Simulation summary

Task: estimate the r²SCAN result for chalcopyrite CdGeP2.
Answer: softest optical mode frequency at q = 0 (negative if unstable) 64.74 cm^-1

Q: What does BEEF-vdW give for IrPtAl2 in Cmme?
A: The softest optical mode frequency at q = 0 (negative if unstable) is 27.20 cm^-1.